First-principles data

MnAl5 (space group R-3c, #167), (11-26) face by r²SCAN → surface energy 1.12 J/m2
cubic antiperovskite Sr3BiN, (1 0 0) face by r²SCAN (remark: may be polar) → surface energy 0.80 J/m2
Mg2Si5N8 (space group Cc, #9), (1 0 -1) face by r²SCAN (remark: may be polar) → surface energy 2.36 J/m2
CuCd2GaTe4 (space group I-4, #82), (1 1 0) face by r²SCAN → surface energy 0.52 J/m2
half-Heusler ThRhSb, (1 0 0) face by r²SCAN (remark: may be polar) → surface energy 1.23 J/m2
Ba2PI (space group R-3m, #166), (10-14) face by r²SCAN → surface energy 0.32 J/m2
LaBi2O4Br (space group P21/c, #14), (1 0 0) face by r²SCAN → surface energy 0.29 J/m2
Cd2Ge2As3P (space group C2), (001) surface by r²SCAN → surface energy 0.68 J/m2